When a Si atom (bonded to 2 O at 1.64 to 1.65 Å and 2 Si at 2.32 to 2.35 Å; 0.6 Å from the defect's centre; 0.9 Å into the Si from the interface) at a regular Si-Si bond with added F (charge 0; spin moment 1 μB; 0.5 Å into the Si from the interface) in a stack of SiO$_2$/Si(001) (model 3) is calculated with PBEsol ΔSCF on HSE06 geometries (remark: atoms' shifts narrowly missed their lab check; one small model of the interface; the mean of any spin-split line; the passivant doesn't stay bonded at the defect; the named bond stays whole, and another breaks; the frozen core made Si's shifts 12% too large in test molecules), the ΔE$_B$(Si 2p) relative to the same atom in the defect-free system is 0.11 eV.
When the complex formed by substitutional Se and substitutional S in diamond cubic Si (charge 0, atom: Si with 1 S at 2.30 Å and 3 Si at 2.33 to 2.35 Å, 2.3 Å from the defect) is calculated with r²SCAN ΔSCF (remark: such values missed their lab check; one k-point can split like atoms by about 0.3 eV; the frozen core may make Si's shifts 10 to 20% too large; less sure, as charge may have moved towards the hole), the Si 2p core-level shift relative to the perfect crystal is 0.33 eV and the final-state relaxation contribution to the Si 2p BE shift from the perfect-lattice value is -0.36 eV.